At the an independent-particle absorption spectrum (r²SCAN, shifted to HSE06's gap) level, W₂S₇ (No. 156) shows a calculated optical absorption edge minus bandgap of 0.72 eV, a birefringence Δn at 589 nm of 0.875 and a real refractive index (589 nm) of 3.39.
At the an independent-particle absorption spectrum (r²SCAN+rVV10, shifted to HSE06's gap) level, TcI₃ (No. 59) (gap: HSE06, wavelength: 589, thickness: 30) shows a calculated optical absorption edge minus bandgap of 0.01 eV, a real refractive index (589 nm) of 2.94 and a birefringence Δn at 589 nm of 0.410.
At the an independent-particle absorption spectrum (r²SCAN, shifted to HSE06's gap) level, Ca₂Hf₅O₁₂ (No. 1) shows a calculated optical absorption edge minus bandgap of 0.14 eV, a birefringence Δn at 589 nm of 0.045 and a real refractive index (589 nm) of 2.01.
At the an independent-particle absorption spectrum (r²SCAN, shifted to HSE06's gap) level, K2Ag2US4 (C2/m) shows a calculated optical absorption edge minus bandgap of 0.46 eV, a birefringence Δn at 589 nm of 0.254 and a real refractive index (589 nm) of 2.34.
At the an independent-particle absorption spectrum (r²SCAN, shifted to HSE06's gap) level, ZnSn₂O₃ (No. 36) shows a calculated optical absorption edge minus bandgap of 0.31 eV, a birefringence Δn at 589 nm of 0.055 and a real refractive index (589 nm) of 2.37.
According to an independent-particle absorption spectrum (r²SCAN, shifted to HSE06's gap), TaW₂ReS₈ (No. 38) has a calculated optical absorption edge minus bandgap of 0.77 eV, a birefringence Δn at 589 nm of 1.125 and a real refractive index (589 nm) of 3.64.
At the an independent-particle absorption spectrum (r²SCAN, shifted to HSE06's gap) level, BaSr6PbBe4Ti7O26 (Cm) (gap: HSE06, wavelength: 589, thickness: 500) shows a calculated optical absorption edge minus bandgap of 0.66 eV, a real refractive index (589 nm) of 2.25 and a birefringence Δn at 589 nm of 0.040.
At the an independent-particle absorption spectrum (r²SCAN, shifted to G0W0's gap) level, rutile-type ZrO₂ (No. 136) shows a calculated optical absorption edge minus bandgap of 0.71 eV, a birefringence Δn at 230 nm of 0.141 and a real refractive index (230 nm) of 2.42. In the lab, ZrO2 (baddeleyite, P21/c) shows a size of the birefringence of 0.07 (single crystal, at 589 nm). In the lab, ZrO2 (cubic, Fm-3m) shows a refractive index of 2.1107 (at 1529.58 nm, 298 K, yttria-stabilised cubic zirconia).
According to an independent-particle absorption spectrum (r²SCAN, shifted to PBE0's gap), Ra₂LuTaO₆ (No. 225) (gap: own, wavelength: 266, thickness: 500) has a calculated optical absorption edge minus bandgap of 0.00 eV, a real refractive index (266 nm) of 2.18 and a birefringence Δn at 266 nm of 0.000.
According to an independent-particle absorption spectrum (r²SCAN, shifted to G0W0's gap), Sn4O7 (P42/m) (gap: G0W0, wavelength: 589, thickness: 500) has a calculated optical absorption edge minus bandgap of 1.61 eV, a real refractive index (589 nm) of 2.22 and a birefringence Δn at 589 nm of 0.258.
At the an independent-particle absorption spectrum (r²SCAN+rVV10, shifted to HSE06's gap) level, Ba₁₆GeO₁₇ (No. 1) shows a calculated optical absorption edge minus bandgap of 1.04 eV, a birefringence Δn at 589 nm of 0.006 and a real refractive index (589 nm) of 2.04.
At the r²SCAN+U level, Ca₂FeOsO₆ (No. 4) (gap: own, wavelength: 589, thickness: 50) shows a calculated optical absorption edge minus bandgap of 0.09 eV, a calculated Kane energy parameter of the lowest vertical band-to-band transition of 0.02 eV, a real refractive index (589 nm) of 2.15 and a birefringence Δn at 589 nm of 0.263.
According to an independent-particle absorption spectrum (r²SCAN, shifted to HSE06's gap), CaAgCdO₃ (No. 2) has a calculated optical absorption edge minus bandgap of 0.13 eV, a birefringence Δn at 589 nm of 1.633 and a real refractive index (589 nm) of 2.40.
According to DFT (r2SCAN), ScNb3O6 (P6322) (gap: own, wavelength: 1550, thickness: 500) has a calculated optical absorption edge minus bandgap of 0.01 eV, a calculated Kane energy parameter of the lowest vertical band-to-band transition of 2.72 eV, a real refractive index (1550 nm) of 2.97 and a birefringence Δn at 1550 nm of 0.899.
At the an independent-particle absorption spectrum (r²SCAN+rVV10, shifted to HSE06's gap) level, Mg2TeSe (P3m1) shows a calculated optical absorption edge minus bandgap of 0.49 eV, a birefringence Δn at 589 nm of 0.039 and a real refractive index (589 nm) of 2.31.
At the an independent-particle absorption spectrum (r²SCAN, shifted to HSE06's gap) level, Cs₃Ti₂O₂Br₇ (No. 63) shows a calculated optical absorption edge minus bandgap of 0.11 eV, a birefringence Δn at 589 nm of 0.107 and a real refractive index (589 nm) of 1.91.
According to an independent-particle absorption spectrum (r²SCAN+rVV10, shifted to HSE06's gap), InGaSe₂ (No. 160) has a calculated optical absorption edge minus bandgap of 0.16 eV, a birefringence Δn at 589 nm of 0.054 and a real refractive index (589 nm) of 2.99.
According to an independent-particle absorption spectrum (r²SCAN, shifted to HSE06's gap), In2WO4 (P-3m1) has a calculated optical absorption edge minus bandgap of 0.47 eV, a birefringence Δn at 589 nm of 0.156 and a real refractive index (589 nm) of 2.29.
At the an independent-particle absorption spectrum (r²SCAN+rVV10, shifted to HSE06's gap) level, InSnAsSe (No. 156) shows a calculated optical absorption edge minus bandgap of 0.16 eV, a birefringence Δn at 589 nm of 0.715 and a real refractive index (589 nm) of 3.76.
According to an independent-particle absorption spectrum (r²SCAN, shifted to HSE06's gap), Hg₂TaNbO₆ (No. 143) has a calculated optical absorption edge minus bandgap of 0.36 eV, a birefringence Δn at 589 nm of 0.292 and a real refractive index (589 nm) of 2.23.
According to an independent-particle absorption spectrum (r²SCAN+rVV10, shifted to HSE06's gap), Ag₂HgSiSe₃S (No. 8) has a calculated optical absorption edge minus bandgap of 0.14 eV, a birefringence Δn at 589 nm of 0.310 and a real refractive index (589 nm) of 3.10.
According to an independent-particle absorption spectrum (r²SCAN, shifted to HSE06's gap), Zn₃Ge₂Te₅ (No. 160) has a calculated optical absorption edge minus bandgap of 0.06 eV, a birefringence Δn at 589 nm of 0.394 and a real refractive index (589 nm) of 4.92.
According to an independent-particle absorption spectrum (r²SCAN+rVV10, shifted to HSE06's gap), Cs₈Cd₉Te₁₅ (No. 8) (gap: HSE06, wavelength: 589, thickness: 500) has a calculated optical absorption edge minus bandgap of 0.20 eV, a real refractive index (589 nm) of 2.66 and a birefringence Δn at 589 nm of 0.202.
At the an independent-particle absorption spectrum (r²SCAN, shifted to HSE06's gap) level, K4Pr2TeSe2S4 (P2) (gap: HSE06, wavelength: 589, thickness: 500) (remark: 4f levels left out) shows a calculated optical absorption edge minus bandgap of 0.78 eV, a real refractive index (589 nm) of 2.68 and a birefringence Δn at 589 nm of 0.838.
According to an independent-particle absorption spectrum (r²SCAN, shifted to HSE06's gap), Cu₆Ge₂HI₆Br (No. 156) has a calculated optical absorption edge minus bandgap of 0.00 eV, a birefringence Δn at 589 nm of 0.027 and a real refractive index (589 nm) of 2.63.
According to an independent-particle absorption spectrum (r²SCAN+U, shifted to HSE06's gap), CoFe₃Rh₈O₁₆ (No. 115) (gap: HSE06, wavelength: 496, thickness: 200) has a calculated optical absorption edge minus bandgap of 0.08 eV, a real refractive index (496 nm) of 2.98 and a birefringence Δn at 496 nm of 0.066.
According to DFT (r2SCAN), LiCaLuMg₁₃Se₁₅S (No. 160) (gap: own, wavelength: 850, thickness: 500) has a calculated optical absorption edge minus bandgap of 3.07 eV, a calculated Kane energy parameter of the lowest vertical band-to-band transition of 0.00 eV, a real refractive index (850 nm) of 2.49 and a birefringence Δn at 850 nm of 0.017.
At the an independent-particle absorption spectrum (r²SCAN+rVV10, shifted to HSE06's gap) level, TlIn₇S₈ (No. 160) shows a calculated optical absorption edge minus bandgap of 0.07 eV, a birefringence Δn at 589 nm of 0.213 and a real refractive index (589 nm) of 2.83.
At the an independent-particle absorption spectrum (r²SCAN, shifted to G0W0's gap) level, Si₃O₆I (No. 12) (gap: G0W0, wavelength: 589, thickness: 500) shows a calculated optical absorption edge minus bandgap of 0.10 eV, a real refractive index (589 nm) of 1.48 and a birefringence Δn at 589 nm of 0.096.
At the an independent-particle absorption spectrum (r²SCAN, shifted to HSE06's gap) level, YSiHBrF₃ (No. 6) shows a calculated optical absorption edge minus bandgap of 0.00 eV, a birefringence Δn at 589 nm of 0.291 and a real refractive index (589 nm) of 1.80.
According to DFT (r2SCAN), HgZn3Si4As8 (P-4) (gap: own, wavelength: 589, thickness: 500) has a calculated optical absorption edge minus bandgap of 0.14 eV, a calculated Kane energy parameter of the lowest vertical band-to-band transition of 5.10 eV, a real refractive index (589 nm) of 3.89 and a birefringence Δn at 589 nm of 0.011.
At the an independent-particle absorption spectrum (r²SCAN, shifted to HSE06's gap) level, Cu₂ZnSiTe₃S (No. 8) shows a calculated optical absorption edge minus bandgap of 0.30 eV, a birefringence Δn at 589 nm of 0.496 and a real refractive index (589 nm) of 3.35.